Calculated properties

- Bi₂Te₂Se in R3m, rhombohedral, neutral point defect V_Bi (next to 6 Te), 35 atoms per supercell, pure elements as reference: PET-OMat-S (machine-learned potential) (remark: doubtful: it includes the strain energy of another functional's geometry) defect formation energy 1.58 eV
- SnSi₂Ge₃ in P3m1, trigonal, neutral point defect V_Si (site 2 of 2), 24 atoms per supercell, pure elements as reference: PET-MAD-S 1.6 (machine-learned potential) defect formation energy 2.62 eV
- Li3GaAl2O6 in C2/m: GGA-PBEsol lowest zone-center optical phonon frequency (negative if imaginary) 185.0 cm⁻¹
- CoRuSi₄ in P4/mmm, tetragonal: GGA-PBEsol mean density of states in a window of roughly ±0.4 eV centred on EF 0.404 states/eV per atom